First-principles data

Within PBEsol, interstitial Fe in cubic BAs (space group F-43m) (charge +1, 3 unpaired electrons) (remark: its small supercell probably lowers the symmetry; rough, as its electronic state depends on the k-points; sensitive to a small gap between the defect's levels) is found to have a bond-stretching force constant k between Fe and its nearest B neighbor of 5.4 eV/Å², a Fe–B stretching force constant for the 2nd to 3rd nearest B atoms of 4.2 eV/Å², a Fe–B stretching force constant for the 4th nearest B atom of 3.5 eV/Å², a bond-stretching force constant k between Fe and its nearest As neighbor of 4.9 eV/Å², a Fe–As stretching force constant for the 2nd to 3rd nearest As atoms of 4.6 eV/Å² and a k_stretch(Fe–As) for the 4th–5th nearest As of 3.7 eV/Å².